formula	symmetry	case	method	remark	result
pristine AlN(101̄0)	-	Si atom (bonded to 3 Cl and Si; one of 2 alike) of intact adsorbed Si2Cl6, at a coverage of 1.08/nm²	PBEsol ΔSCF on r2SCAN+rVV10 geometries	its lab check passed, but had no case like this; at best metastable, as a reacted form is lower; less sure, as electrons probably drifted into a level that the hole pulls down	binding energy Eb of the silicon 2p3/2 level with respect to the vacuum level of the surface without adsorbates (calibrated to one measured line) 108.51 eV
amorphous Si₃N₄ with NH₂ and NH surface densities of 4.3 and 4.3 nm⁻²	-	etch step (*N)2Si(OH)2 + H2O(g) → (*N)Si(OH)3 + *NH (H2O breaking the Si-N back bond, with a neighbouring group of the surface as the proton's relay; once the site has reacted with 1 H2O), Si center, neighbors before reaction O (1.65 Å), O (1.66 Å), N (1.74 Å) and N (1.74 Å), scission of the 1.74 Å bond, 1.16 nm² cell	r2SCAN+rVV10	its edge-sharing tetrahedra may be unusually reactive; one patch of a glass that a learned potential made; one site of one small amorphous model; the surface is metastable, as it has a lower form	ZPE correction to the reaction energy (separated reactants → product) 0.11 eV
InGaZnO₄:Sc (R3m) at a doping concentration of 7.7×10²⁰ cm⁻³ (6.25% of Zn replaced)	-	crystalline, separate Ga and Zn layers, periodic dopants (q = 0), undoped r2SCAN cell, w/o SOC	TASK on r2SCAN geometries	the same calculation in HSE06 missed its lab check	calculated Δ(EC − EV) of the pristine host with the same density n of jellium-compensated electrons -0.023 eV; absorption-edge blueshift for the pristine host with as many added electrons and a uniform compensating background 0.906 eV; Drude effective mass of the pure host with as many conduction electrons on a homogeneous positive background 0.399 m_e; intraband plasma frequency of the pure host at equal electron doping with a homogeneous neutralizing background 1.63 eV
hafnium zirconate (HfZrO₄)	Pc	Ta–Si complex (Ta_Hf–Si_Hf), polar orthorhombic phase, Hf and Zr in alternate (001) planes, charge +1, C1 symmetry, local vibrational mode: the highest of 3, mainly a stretch of O-Si	PBEsol at r2SCAN's lattice	its lab check passed, but had no case like this	ω_harm 844 1/cm
the gas-phase dissociation V(NtBu)F3 → V(NtBu)F2 + F	-	-	ωB97M-V//ωB97X-D3(BJ)	not checked against measurements; the double hybrid and the other functionals disagree	BDE at 0 K 4.89 eV
amorphous oxide with a metal composition of In:Ga:Zn = 1:1:2	-	Ga atom (bonded to 4 O; to 5 O without the defect; 2.48 Å from the defect) at an O vacancy (charge 0; the missing O was bonded to 1 In, 1 Ga and 2 Zn; nearest metals Zn at 1.8 Å, In at 1.9 Å, Zn at 1.9 Å, Ga at 2.5 Å and Zn at 3.4 Å)	r²SCAN	not checked against measurements; a learned potential made the glass; with the core hole its sign may differ	initial-state ΔBE(Ga 1s) vs. the Ga mean in the defect-free film 0.52 eV; initial-state chemical shift of the Ga 1s XPS binding energy from the same atom's defect-free value 0.10 eV
amorphous oxide with a metal composition of In:Ga:Zn = 2:1:1	-	Ga atom (bonded to 4 O; 3.62 Å from the defect) at an O vacancy holding one H (charge -1; as H on metal; the missing O was bonded to 1 In, 1 Ga and 1 Zn; nearest metals Zn at 1.5 Å, Ga at 1.8 Å, In at 2.0 Å, Ga at 2.7 Å and Zn at 3.5 Å)	LAK on r2SCAN geometries	such values missed their lab check; a learned potential made the glass; the structure isn't a minimum in HSE06; it may ionize in a larger cell; metals trap two of the electrons, and in HSE06 such forms are almost never as stable as charge +1	nuclear quadrupole coupling constant C_Q of ⁷¹Ga 20.1 MHz
additional N atom in a-Ru₇₂B₂₈	-	single cell, highest barrier point of the minimum-energy percolating path, neighbor list B 1.57, Ru 2.01, 2.01, 2.02, 2.04, 2.49 Å, no zero-point correction	RPBE on rescaled r2SCAN geometries	not checked against measurements; a most stable site has a host atom moved to another place, and a lower one may have been missed; an unconverged hop may be higher; for H in metallic glasses such barriers are mostly above the measured ones; a learned potential made the glass	activation energy for diffusion 1.43 eV
initially bare Rh(111), after adsorbing 4.0 I per nm²	-	0.75 nm² cell	RPBE//r2SCAN+rVV10	r2SCAN+rVV10 missed its lab check on level shifts; r2SCAN+rVV10's magnetism here may be an artefact	Φ 4.16 eV; work function change relative to the unmodified surface -0.83 eV
pristine MgO(100)	-	C atom (bonded to H, 2 C and Co; one of 5 alike) of intact adsorbed CoCp(CO)2, at a coverage of 0.71/nm²	r2SCAN on r2SCAN+rVV10 geometries	less sure, as electrons probably drifted into a level that the hole pulls down	net Bader charge of the core-ionized carbon atom, core-hole charge included -1.21 e; adsorbate Bader electron gain in the core-hole state (overstates charge transfer) 0.12
Al(CH₃)₃F* fragmentation step giving Al(CH₃)₂F* + CH₃* on an Mo(321) slab	-	-	harmonic transition-state theory on r2SCAN+rVV10//rev-vdW-DF2	the same calculation in rev-vdW-DF2 missed its lab check on barriers; a bond is so stretched that an adsorbate may be little more than its pieces	log₁₀ of the forward rate constant kf (s⁻¹) at 200 °C 12.7; log₁₀ of the forward rate constant kf (s⁻¹) at 300 °C 12.7; log₁₀ of the forward rate constant kf (s⁻¹) at 400 °C 12.8
isolated slab with 8 metal-atom layers built from bulk ferroelectric Pca21 ZrO₂ in the (011) orientation	-	substitutions of 2 N for 3 O on both sides, 1 per 38 Å² cell on each, polar c-axis	one-shot HSE06 on r2SCAN+rVV10 orbitals and geometries	not checked against measurements; the bare film is only metastable	IE shift vs. bare film (from bulk Ev, avg. of both faces) 0.46 eV
CHCHCHCHCCH₂C* + O* → CHCCHCHCCH₂C* + OH* on Ir(100)	-	-	r2SCAN+rVV10//rev-vdW-DF2	not checked against measurements	ΔE of reaction with adsorbates at infinite separation -0.72 eV
HfH₂Cl₂ + H₂ → HfH₃Cl + HCl (gas-phase protonolysis)	-	-	ωB97X-D3(BJ)	-	first reactant's reacting Hf–Cl bond length 2.32 Å; Mayer bond order in reactant 1 of the Hf–Cl bond involved in the reaction 1.15; Hirshfeld charge of Hf in the first reactant 0.69 e; hydrogen-hydrogen internuclear separation in the reacting bond of the second reactant 0.76 Å; second-reactant H–H Mayer bond order for the bond that reacts 1.00
zinc-blende aluminium arsenide	-	Si–Si complex (Si_Al–Si_Al), defect charge of 0	r²SCAN	such values missed their lab check; one k-point can split like atoms by about 0.3 eV	ΔEB(As 3d) relative to the perfect crystal (initial state, mean of 2 atoms 5.5 Å from the defect centre) -0.10 eV
interstitial Ru in amorphous SrTiO₃	-	charge state 0, ground-state site in each structural model, averaged over models	r2SCAN+rVV10 on r2SCAN geometries	not checked against measurements; a learned potential made the glass	heat of solution relative to bulk Ru 2.55 eV; insertion energy relative to an isolated Ru atom -4.12 eV